Simulation summary

When Ga$_{2}$AlBAs$_{4}$ (11-20) (R3m, no. 160) (t$_{film}$ = 9.6 Å) is calculated with DFT-LDA, the E$_{vac}$ − E$_{CBM}$ is 4.41 eV.

When neutral v$_\text{Se}$ (site 1 of 8) in Zr$_{2}$SnPtSe$_{8}$ (P3m1, no. 156) (36-atom supercell, elemental reference states) is calculated with PET-OMat-S (machine-learned potential) (remark: doubtful: it includes the strain energy of another functional's geometry), the defect formation energy is 2.64 eV.

We ran GGA-PBEsol on CsTlF$_{2}$ (C2/m, no. 12) and found that its calculated electronic band gap is 3.57 eV.

When the (001) surface of Au5Cu2 (C2/c) (7.3 Å film) is calculated with HSE, the calculated electronic band gap is 0.00 eV.

When ZnIn$_{4}$P$_{4}$S (11-20) (R3m, no. 160) (t$_{film}$ = 8.2 Å) is calculated with GGA-PBEsol, the specific surface energy is 0.61 J/m².

When TlCdSb (010) (Pnma, no. 62) (t$_{film}$ = 9.9 Å) is calculated with HSE, the VBM depth below vacuum is 4.31 eV.

When neutral Ga$_\text{Al}$ (site 3 of 3) in InGa$_{3}$Al$_{4}$As$_{8}$ (C2, no. 5) (supercell size: 32 atoms) is calculated with LAK, the calculated largest E$_{g}$ near the Fermi energy is 1.605 eV and the calculated energy gap between occupied and unoccupied states is 1.605 eV.

We ran GGA-PBEsol on MgScPt (10-10) (P-62m, no. 189) (t$_{film}$ = 18.4 Å) and found that its calculated electronic band gap is 0.00 eV.